Simulation summary

| Formula | Space group | System | Functional | Remark | ⁷³Ge isotropic HF parameter a [MHz] | ⁷³Ge axial hyperfine parameter b (defined by A∥ = a + 2b) [MHz] |
|---|---|---|---|---|---|---|
| rutile GeO2 | P4_2/mnm, tetragonal | Al atom occupying a Ge lattice site neighboring an O vacancy defect (Al_Ge–Vac_O), charge 0, spin 1/2, about C2v symmetry, nucleus: Ge with 5 O at 1.83 to 1.90 Å, with the most spin, mean of 2 alike | PBEsol on HSE06 geometries | this charge is never the stable one; the isotropic part lacks core polarization | -208 | -5.84 |
| monoclinic ZrO2 | P21/c | Ge on Zr's site next to Si on Zr's site, charge -1, spin 1/2, about C1 symmetry, nucleus: Ge with 3 O at 1.82 to 1.87 Å, part of the defect and with the most spin | HSE06 | this charge is never the stable one; the isotropic part lacks core polarization | -1005 | -15.6 |
| Ge-I | - | substitutional N atom neighboring an O interstitial defect (N_Ge–O_i), at the measured lattice, charge 0, spin 1/2, about C1 symmetry, nucleus: Ge with 4 Ge at 2.45 Å, 4.01 Å from the atom with the most spin | DD-PBE0 on HSE06 geometries | the isotropic part lacks core polarization | -16.6 | -1.81 |
| zinc-blende Si0.5Ge0.5 | F-43m, cubic | Cd atom occupying a Si lattice site (Cd_Si), an ordered alloy, charge 0, spin 1, about C3v symmetry, nucleus: Ge with 3 Si at 2.36 to 2.38 Å and 1 Cd at 2.60 Å, with the most spin, mean of 3 alike | r2SCAN on HSE06 geometries | the ground state is unsure; probably depends on the cell's size; the isotropic part lacks core polarization | -9.99 | -5.64 |
| beta-Si3N4 | - | Ge atom occupying a Si lattice site neighboring a P atom occupying a Si lattice site (Ge_Si–P_Si), charge 0, spin 1/2, about C1 symmetry, nucleus: Ge with 4 N at 1.86 to 2.02 Å, part of the defect and with the most spin | r2SCAN on HSE06 geometries | this charge is never the stable one; the isotropic part lacks core polarization | -686 | -11.7 |
| α-Al2O3 | R-3c | Ge on Al's site next to La on Al's site, charge +2, spin 1/2, about C1 symmetry, nucleus: Ge with 6 O at 1.87 to 1.94 Å, part of the defect, 5.34 Å from the atom with the most spin | HSE06 | the isotropic part lacks core polarization | 0.17 | -0.02 |
| wurtzite AlN | P6_3mc, hexagonal | Ge atom occupying an Al lattice site neighboring a S atom occupying a N lattice site (Ge_Al–S_N), charge -1, spin 1/2, about Cs symmetry, nucleus: Ge with 2 N at 2.00 Å, 1 S at 2.52 Å and 2 Al at 2.58 Å, part of the defect and with the most spin | PBEsol on HSE06 geometries | the isotropic part lacks core polarization | -72.7 | -25.3 |
| cubic Y2O3 | Ia-3 | Ge on Y's site next to interstitial O, charge +2, spin 1/2, on the Y site with 6 O at a mean 2.28 Å, about C1 symmetry, nucleus: Ge with 5 O at 1.80 to 1.97 Å, part of the defect, 3.09 Å from the atom with the most spin | PBEsol on HSE06 geometries | the isotropic part lacks core polarization | 2.27 | -0.08 |
| 4H-SiC | - | B atom occupying a C lattice site neighboring a Ge atom occupying a Si lattice site (B_C–Ge_Si), 4H polytype, charge 0, spin 1/2, on the hexagonal site of Si and the quasi-cubic site of C, about C1 symmetry, nucleus: Ge with 3 C at 1.94 to 1.99 Å and 1 B at 2.01 Å, part of the defect, 2.01 Å from the atom with the most spin | r2SCAN on HSE06 geometries | the isotropic part lacks core polarization | -0.37 | -6.40 |
| monoclinic Ga2O3 | - | Fe atom occupying a Ga lattice site neighboring a Ge atom occupying a Ga lattice site (Fe_Ga–Ge_Ga), charge +1, spin 5/2, on the Ga site with 4 O at a mean 1.84 Å and the Ga site with 6 O at a mean 2.00 Å, about C1 symmetry, nucleus: Ge with 4 O at 1.75 to 1.77 Å, part of the defect, 3.51 Å from the atom with the most spin | DD-PBE0 on HSE06 geometries | the isotropic part lacks core polarization | -0.33 | -0.06 |
| c-Si | - | substitutional Ge atom neighboring a substitutional S atom (Ge_Si–S_Si), charge +1, spin 1/2, about C3v symmetry, nucleus: Ge with 3 Si at 2.36 Å, part of the defect and with the most spin | PBEsol on HSE06 geometries | the isotropic part lacks core polarization | -19.2 | -11.9 |